Calculated properties

At the DFT (LDA) level, Mg and Si co-doped wurtzite AlN (8.33% and 8.33% of cation sites, respectively) ((0001) film, ε_xx = ε_yy = -1%, single SQS cell (Al₄₀Mg₄Si₄N₄₈)) (remark: the same calculation in r2SCAN+rVV10 missed its lab check) shows a high-frequency dielectric constant perpendicular to the c axis of 4.46 and a high-frequency relative permittivity ε_∞ along c of 4.71.
According to ωB97M-V/SMD//B3LYP-D4, the first intermediate in the aqueous cleavage of the Si-O bond of Si(OH)3-OSi(OH)3 (a cluster model of SiO2) by acetic acid (3 further explicit waters, etchant at 1 mol/L, associative path; at this point: adduct) has a WBI(Si–O_leaving) of 0.65, an IAO net charge q(Si) of the central atom of 1.87 e and an intrinsic atomic orbital (IAO) charge of the departing oxygen of -1.02 e.
According to HSE06 on r2SCAN geometries, an In atom (bonded to 4 O; 3.79 Å from the defect) at interstitial H (charge +1; as a hydroxyl; nearest metals In at 2.6 Å, In at 2.6 Å, In at 3.0 Å, Ga at 3.2 Å and In at 3.8 Å) in amorphous indium gallium zinc oxide with an atomic ratio of In:Ga:Zn = 3:1:1 (remark: such values missed their lab check, which had only other elements; a learned potential made the glass) has an indium-115 quadrupolar coupling C_Q of 213 MHz.
At the transition-state theory on optB88-vdW//r2SCAN+rVV10 level, the reaction Si(nPr)(OMe)3 → C6H15O3Si* + H* (by C-H scission, with the H going to the surface's N; Si(nPr)(OMe)3 = trimethoxy(propyl)silane) on TiN(100) (clean surface) (10 Pa gas pressure, 1.16 nm² cell) (remark: r2SCAN+rVV10 missed its lab check on sticking probabilities; crowded by its periodic images; with estimated vibrations) shows a log10 k_fwd (k_fwd in s⁻¹, adsorbed reactant) at 250 °C of -0.2.
At the hybrid DFT (HSE06) level, a nearest-neighbor V_As–C_As pair in zinc-blende aluminum arsenide (F4̄3m, no. 216) (most stable geometry for each charge state) (remark: not checked against measurements) shows a relaxation volume of the defect with charge 0 of -41.1 Å^3, a minimum dE_f/dε over defect orientations for biaxial tensile strain in the (001) plane, charge state 0 of 163 meV/%, an upper bound over defect orientations of the formation energy change per unit tensile biaxial strain in the (001) plane, defect charge 0 of 224 meV/%, a strain sensitivity of the defect formation energy under [110] uniaxial tensile stress, signed minimum over orientations (q = 0) of 38 meV/% and a rate of change of the formation energy with uniaxial-stress tensile strain along [110], q = 0, highest value over orientations of 137 meV/%.
According to r2SCAN + Kubo-Greenwood on PBEsol geometries, randomly placed interstitial H atoms in cobalt (P6₃/mmc, no. 194) (concentration of 6.2 per 100 lattice sites, magnetic moments initialized parallel, no lattice vibrations, isotropic average, spin-up and spin-down channels conducting in parallel) (remark: not checked against measurements; the extrapolation to zero broadening is over 20% unsure; may be somewhat high, as the method gives the perfect crystal a resistivity too; spin mixing could raise it; functionals differ widely on it; this functional tends to overestimate metals' moments) has a ρ_0 of 9.2 micro-ohm cm and a concentration-normalised residual resistivity of the defects of 1.5 μΩ cm per % of sites.
At the hybrid DFT (HSE06) level, the point defect Au_Zn in zinc-blende ZnSe (remark: a charge may not be stable) shows a zero-phonon line for electron capture in charge state 0 of 1.62 eV, a Franck–Condon shift for electron capture at charge 0 of 0.21 eV, a mean energy of the phonons coupled to electron capture by a center of charge 0 of 25 meV, a Huang–Rhys factor S (lower bound, electron capture, q = 0) of 8.3, a classical ΔE_b for nonradiative electron capture at charge 0 of 2.39 eV and a photoluminescence peak energy for radiative recombination of a conduction-band electron with the defect in charge state 0 of 1.41 eV.
At the rev-vdW-DF2//r2SCAN+rVV10 level, (2,4-dimethylpentadienyl)(ethylcyclopentadienyl)ruthenium adsorbed on a full inhibitor layer of trimethoxy(propyl)silane (bound by Si(nPr)(OMe)3 → SiC6H15O3* + ½ H2; 1.9 per nm²), less one molecule per cell, on clean Ru(0001) surface (A = 1.57 nm² per cell) (remark: not checked against measurements) shows an energy of molecular adsorption, with negative values meaning bound of -0.93 eV.
According to transition-state theory on optB88-vdW//r2SCAN+rVV10, the reaction Mo(NMe2)4 → Mo(NMe2)3* + NMe2* (Mo(NMe2)4 = tetrakis(dimethylamido)molybdenum) at a full inhibitor layer of acetylacetone (enol) (bound by Hacac → C5H7O2* + ½ H2; 2.7 per nm²), less one molecule per cell, on bare W(110) (1.48 nm² cell, gas at 10 Pa) (remark: not checked against measurements; from a constrained structure, not a true saddle; its electronic state is in doubt; the product can fall back, so it assumes a further step that takes 1 s; the top may be a constrained point on the way into the layer; with estimated vibrations) has a log10 of net reaction events per site per second at 150 °C, disregarding competing reactions of -18.6, a log10 of net reaction events per site per second at 250 °C, disregarding competing reactions of -18.4 and a log10 of net reaction events per site per second at 350 °C, disregarding competing reactions of -18.3.
At the DFT (r2SCAN) level, HfO₂:Zr (P21/c monoclinic, Zr on 75% of cation sites) with the dopants filling neighbouring cation layers in turn, the layers normal to the b axis of the polar phase (Zr₂₄Hf₈O₆₄ cell at its equilibrium lattice parameters) shows a smallest of the three pseudocubic lattice parameters of 5.143 Å, an intermediate pseudocubic lattice parameter of 5.214 Å and a longest pseudocubic axis of 5.321 Å.
At the DFT (r2SCAN) level, a nearest-neighbor Cᵢ–Ge_Si pair in diamond cubic silicon (Fd3̄m, no. 227) (charge 0, Cs symmetry, local vibrational mode: the 2nd highest of 2, mainly a stretch of Si-C) shows a harmonic vibrational frequency shift on substituting ¹³C for the defect's ¹²C of -27.7 1/cm and a change in harmonic wavenumber when one silicon-28 atom 1.73 Å from the defect's carbon is replaced by silicon-30 of -7.0 1/cm.
At the RPBE//rev-vdW-DF2 level, the surface step C₂H₅* + O* → CH₃CH* + OH* on the (211) face of iridium shows an activation barrier with respect to the separately adsorbed reactants of 1.47 eV.